Calculated properties

Task: estimate the r²SCAN result for Ca2 Cu12 Ni5 (R-3m).
Answer: average volume per atom 13.1 Å^3/atom

Task: estimate the r²SCAN result for Bi1 Ce1 Ni1 (F-43m).
Answer: average volume per atom 24.2 Å^3/atom

Task: estimate the r²SCAN result for Be1 Cu2 Se4 Sn1 (I-4).
Answer: average volume per atom 21.6 Å^3/atom

Q: What does r²SCAN+rVV10 give for cristobalite-like GeSe2 (I-42d)?
A: The average volume per atom is 27.0 Å^3/atom.